Computed values

* copper selenite (CuSeO$_{3}$) (P2$_{1}$/m, #11): r²SCAN+rVV10 second-order elastic constant C$_{11}$ 54.5 GPa, second-order elastic constant C$_{12}$ 7.6 GPa, second-order elastic constant C$_{13}$ 14.7 GPa, second-order elastic constant C$_{22}$ 50.7 GPa, second-order elastic constant C$_{23}$ 21.6 GPa, second-order elastic constant C$_{33}$ 70.5 GPa
* ScTi2VO6 (P1): r²SCAN+U second-order elastic constant C$_{45}$ 1.4 GPa, second-order elastic constant C$_{46}$ -0.8 GPa, second-order elastic constant C$_{56}$ 3.2 GPa
* Li2Pb2CuB4O10 (C2/c): r2SCAN meta-GGA second-order elastic constant C$_{11}$ 96.6 GPa, second-order elastic constant C$_{12}$ 50.6 GPa, second-order elastic constant C$_{13}$ 58.3 GPa, second-order elastic constant C$_{22}$ 99.6 GPa, second-order elastic constant C$_{23}$ 48.5 GPa, second-order elastic constant C$_{33}$ 99.8 GPa
* Nb$_{4}$AlC$_{2}$P (P$\bar{6}$m2, #187): r2SCAN meta-GGA second-order elastic constant C$_{11}$ 339 GPa, second-order elastic constant C$_{12}$ 89.1 GPa, second-order elastic constant C$_{13}$ 152 GPa, second-order elastic constant C$_{33}$ 311 GPa, second-order elastic constant C$_{44}$ 166 GPa
* Sc(NO$_{3}$)$_{3}$ (P2$_{1}$/c, #14): r²SCAN+rVV10 second-order elastic constant C$_{44}$ 12.8 GPa, second-order elastic constant C$_{55}$ 9.9 GPa, second-order elastic constant C$_{66}$ 20.2 GPa, second-order elastic constant C$_{15}$ 3.0 GPa, second-order elastic constant C$_{25}$ -5.6 GPa, second-order elastic constant C$_{35}$ 1.4 GPa
* La$_{2}$Hf$_{2}$O$_{5}$Se$_{2}$ (I4/mmm, #139): r2SCAN meta-GGA second-order elastic constant C$_{11}$ 226 GPa, second-order elastic constant C$_{12}$ 71.7 GPa, second-order elastic constant C$_{13}$ 76.6 GPa, second-order elastic constant C$_{33}$ 138 GPa, second-order elastic constant C$_{44}$ 38.6 GPa, second-order elastic constant C$_{66}$ 92.7 GPa
* NiSbSe (Pmn2$_{1}$, #31): r2SCAN meta-GGA second-order elastic constant C$_{44}$ 52.3 GPa, second-order elastic constant C$_{55}$ 38.9 GPa, second-order elastic constant C$_{66}$ 38.4 GPa
* BaCuPd$_{2}$F$_{8}$ (P$\bar{1}$, #2): r2SCAN meta-GGA second-order elastic constant C$_{45}$ 0.9 GPa, second-order elastic constant C$_{46}$ -6.4 GPa, second-order elastic constant C$_{56}$ -3.7 GPa
* GdRh$_{3}$B$_{2}$ (P6/mmm, #191): r2SCAN meta-GGA second-order elastic constant C$_{11}$ 371 GPa, second-order elastic constant C$_{12}$ 101 GPa, second-order elastic constant C$_{13}$ 210 GPa, second-order elastic constant C$_{33}$ 214 GPa, second-order elastic constant C$_{44}$ 109 GPa
* ScMgAu$_{4}$Al$_{2}$ (R$\bar{3}$m, #166): r2SCAN meta-GGA second-order elastic constant C$_{11}$ 174 GPa, second-order elastic constant C$_{12}$ 101 GPa, second-order elastic constant C$_{13}$ 99.1 GPa, second-order elastic constant C$_{33}$ 138 GPa, second-order elastic constant C$_{44}$ 27.2 GPa, second-order elastic constant C$_{14}$ -14.6 GPa
* MoCrSi$_{4}$ (P4/mmm, #123): r2SCAN meta-GGA second-order elastic constant C$_{11}$ 399 GPa, second-order elastic constant C$_{12}$ 118 GPa, second-order elastic constant C$_{13}$ 96.0 GPa, second-order elastic constant C$_{33}$ 533 GPa, second-order elastic constant C$_{44}$ 218 GPa, second-order elastic constant C$_{66}$ 197 GPa
* CuNi$_{2}$GeO$_{6}$ (R3, #146): r²SCAN+U second-order elastic constant C$_{15}$ 13.6 GPa
* TmPdZn (Pnma, #62): r2SCAN meta-GGA second-order elastic constant C$_{11}$ 139 GPa, second-order elastic constant C$_{12}$ 99.9 GPa, second-order elastic constant C$_{13}$ 67.3 GPa, second-order elastic constant C$_{22}$ 113 GPa, second-order elastic constant C$_{23}$ 98.8 GPa, second-order elastic constant C$_{33}$ 153 GPa
* Y$_{6}$RuAg$_{5}$ (Cmmm, #65): r2SCAN meta-GGA second-order elastic constant C$_{11}$ 119 GPa, second-order elastic constant C$_{12}$ 53.0 GPa, second-order elastic constant C$_{13}$ 58.9 GPa, second-order elastic constant C$_{22}$ 120 GPa, second-order elastic constant C$_{23}$ 61.3 GPa, second-order elastic constant C$_{33}$ 108 GPa
* Bi$_{3}$MnO$_{7}$ (Pm, #6): r²SCAN+U second-order elastic constant C$_{44}$ 54.3 GPa, second-order elastic constant C$_{55}$ 42.9 GPa, second-order elastic constant C$_{66}$ 56.7 GPa, second-order elastic constant C$_{15}$ -2.6 GPa, second-order elastic constant C$_{25}$ -16.2 GPa, second-order elastic constant C$_{35}$ -9.9 GPa
* RbEuPO4 (Pnma): r2SCAN meta-GGA second-order elastic constant C$_{11}$ 132 GPa, second-order elastic constant C$_{12}$ 41.7 GPa, second-order elastic constant C$_{13}$ 22.8 GPa, second-order elastic constant C$_{22}$ 117 GPa, second-order elastic constant C$_{23}$ 51.8 GPa, second-order elastic constant C$_{33}$ 94.4 GPa
* Ag$_{2}$ScF$_{5}$ (Pnma, #62): r2SCAN meta-GGA second-order elastic constant C$_{44}$ 26.8 GPa, second-order elastic constant C$_{55}$ 13.5 GPa, second-order elastic constant C$_{66}$ 15.1 GPa
* Ti$_{2}$WNi (P4/mmm, #123): r2SCAN meta-GGA second-order elastic constant C$_{11}$ 252 GPa, second-order elastic constant C$_{12}$ 182 GPa, second-order elastic constant C$_{13}$ 122 GPa, second-order elastic constant C$_{33}$ 277 GPa, second-order elastic constant C$_{44}$ 59.4 GPa, second-order elastic constant C$_{66}$ 61.1 GPa
* YPt$_{3}$B (P4mm, #99): r2SCAN meta-GGA second-order elastic constant C$_{11}$ 272 GPa, second-order elastic constant C$_{12}$ 162 GPa, second-order elastic constant C$_{13}$ 158 GPa, second-order elastic constant C$_{33}$ 261 GPa, second-order elastic constant C$_{44}$ 49.9 GPa, second-order elastic constant C$_{66}$ 125 GPa
* V2(PO4)3 (P-1): r²SCAN+U second-order elastic constant C$_{45}$ 0.5 GPa, second-order elastic constant C$_{46}$ -10.7 GPa, second-order elastic constant C$_{56}$ -4.8 GPa
* BaGe$_{2}$F$_{6}$ (C2/c, #15): r2SCAN meta-GGA second-order elastic constant C$_{46}$ -3.2 GPa
* SrCa$_{2}$MgF$_{8}$ (P2/m, #10): r2SCAN meta-GGA second-order elastic constant C$_{44}$ 23.8 GPa, second-order elastic constant C$_{55}$ 24.0 GPa, second-order elastic constant C$_{66}$ 53.5 GPa, second-order elastic constant C$_{15}$ 7.0 GPa, second-order elastic constant C$_{25}$ 4.4 GPa, second-order elastic constant C$_{35}$ -6.0 GPa
* V$_{6}$SiC$_{4}$ (Cmcm, #63): r2SCAN meta-GGA second-order elastic constant C$_{44}$ 117 GPa, second-order elastic constant C$_{55}$ 185 GPa, second-order elastic constant C$_{66}$ 204 GPa
* manganese(II) iodate (Mn(IO$_{3}$)$_{2}$) (P2$_{1}$, #4): r2SCAN meta-GGA second-order elastic constant C$_{46}$ 0.2 GPa